Computed values

Q: What does DFT-r2SCAN give for an O atom (bonded to 1 In and 2 Ga; 2.64 Å from the defect) at an O vacancy (charge 0; the missing O was bonded to 1 In and 2 Ga; nearest metals In at 1.8 Å, Ga at 1.8 Å, Ga at 3.0 Å, Ga at 3.1 Å and Ga at 3.5 Å) in amorphous oxide of In and Ga in the atomic ratio 1:5 (remark: not checked against measurements; a learned potential made the glass; with the core hole its sign may differ)?
A: The initial-state O 1s binding-energy shift (relative to its element's mean in the defect-free film) is 0.26 eV and the initial-state O 1s binding-energy shift (relative to the same atom without the defect) is 0.27 eV.